First-principles data

| Crystal | Space group | Method | Result | experimental value |
|---|---|---|---|---|
| KFeH$_{4}$P$_{4}$O$_{14}$ | P-1, #2 | r2SCAN+U+rVV10 | energy lowering from the trial's own spin structure to the most stable one found, whether collinear or non-collinear 0.0 meV per magnetic atom; noncollinear stabilization energy with the crystal structure held fixed 0.0 meV per magnetic atom; noncollinear stabilization energy relative to the most stable collinear configuration 0.0 meV per magnetic atom; energy gain of noncoplanar order over the lowest coplanar or collinear state 0.0 meV per magnetic atom; stabilisation of the most favourable collinear or non-collinear magnetic structure with respect to FM 2 meV per magnetic atom; net magnetization after relaxing the spin orientations 0.00 T | - |
| YSnVS$_{5}$ | Pbam, #55 | r2SCAN+rVV10 | mass density 4.13 g/cm^3; decomposition energy (negative if stable) 85 meV/atom; cohesive energy per atom 4.78 eV atom⁻¹ | - |
| Ga$_{2}$Sn$_{2}$O$_{5}$ | Cmmm, #65 | r2SCAN+rVV10 | ΔE$_{f}$ -1.58 eV atom⁻¹ | - |
| NiSbO$_{3}$ | R-3, #148 | r2SCAN+U | elastic shear modulus 88 GPa; elastic modulus (E) 221 GPa | - |
| cuprous telluride | R-3m, #166 | r2SCAN+rVV10 | mass density 7.15 g/cm^3; cohesive energy per atom 3.50 eV atom⁻¹; DOS at E$_{F}$ 0.317 per eV per atom | Cu2Te (hexagonal, P6/mmm): density = 7.27 g/cm³; Cu2Te (phase not stated): cohesive energy = 3.18 eV per atom (heats of formation) |
| Y$_{2}$Co$_{2}$Se$_{5}$ | P4$_{2}$/nmc, #137 | r2SCAN+rVV10 | calculated E$_{g}$ (direct) 0.88 eV | - |
| double perovskite La$_{2}$MnTiO$_{6}$ | - | r2SCAN+U | magnetization M 0.00 μB per atom | - |
| NbNi2As3 | Pmc21 | r2SCAN+rVV10 | mean atomic volume 14.9 A^3/atom | - |
| BeSiB$_{2}$N$_{4}$ | Pc, #7 | r2SCAN | elastic shear modulus 265 GPa; elastic modulus (E) 617 GPa | - |
| Mo$_{2}$Mn$_{3}$Si | P6$_{3}$/mmc, #194 | r2SCAN | elastic shear modulus 123 GPa; elastic modulus (E) 304 GPa | - |
| NiSiSb | P2$_{1}$/c, #14 | r2SCAN | elastic shear modulus 67 GPa; elastic modulus (E) 169 GPa | - |
| Zr$_{2}$P$_{3}$NO$_{13}$ | Cc, #9 | r2SCAN | mass density 3.10 g/cm^3; decomposition energy (negative if stable) 21 meV/atom; cohesive energy per atom 5.89 eV atom⁻¹ | - |
| GaTiAsO$_{6}$ | P4$_{2}$nm, #102 | r2SCAN+rVV10 | mean atomic volume 9.7 A^3/atom | - |
| ordered HgSn$_{0.5}$Si$_{0.5}$As$_{2}$ | I-4, #82 | G0W0 from HSE06 with spin-orbit coupling | E$_{inv}$ (G0W0, negative for inverted bands) -0.17 eV; G₀W₀ margin of the topological class 0.12 eV; lasting inversion energy from one-shot GW 0.00 eV | - |
| orthorhombic BeSiN2 | Pna21 | a learned potential, quasi-harmonic to first order, on a structure that the potential relaxed and DFT didn't | α$_{c}$ (300 K, MLIP) 3.0 ppm/K | - |
| Mn$_{2}$Ru$_{2}$Al | I4/mmm, #139 | r2SCAN | magnetization M 0.00 μB per atom | - |
| Zn2HfO4 | Pbcn | r2SCAN | mean atomic volume 12.0 A^3/atom | - |
| CuAl2-type iron digermanide | - | PBEsol | maximum atomic magnetic moment μ$_{max}$ 1.28 μ_B; magnetization 0.00 T; spin polarization ratio at the Fermi energy (absolute value) 0.00 %; FM stabilisation energy against the most favourable competing order -23 meV per magnetic atom | ordered moment = 1 μB (for Fe, 4.2 K, approximate) |
| MgBe$_{2}$H$_{6}$ | P2$_{1}$/c, #14 | r2SCAN | elastic shear modulus 19 GPa; elastic modulus (E) 42 GPa | - |
| V$_{8}$WGe | P2/m, #10 | r2SCAN | mean atomic volume 13.6 A^3/atom | - |
| CrAg | P4/nmm, #129 | r2SCAN | ΔE$_{f}$ 0.03 eV atom⁻¹ | - |
| HgTl$_{2}$Te | P4/mmm, #123 | r2SCAN+rVV10 | ΔE$_{f}$ -0.20 eV atom⁻¹ | - |
| Ir$_{2}$VO$_{7}$ | Pnma, #62 | r2SCAN+rVV10 | magnetization M 0.00 μB per atom | - |
| ScZrO$_{3}$ | R32, #155 | r2SCAN | B$_{0}$ 190 GPa | - |